Computed values

At the LAK on r2SCAN geometries level, a Zn atom (bonded to 4 O; 3.85 Å from the defect) at interstitial H (charge +1; as a hydroxyl; nearest metals In at 2.6 Å, In at 2.6 Å, Ga at 2.8 Å, Zn at 3.1 Å and In at 3.1 Å) in low-density a-InGaZnO₄ (ρ = 5.53 g/cm³) (remark: such values missed their lab check; a learned potential made the glass; includes a lasting rearrangement of the glass) shows a quadrupole coupling C_Q of ⁶⁷Zn of -8.9 MHz.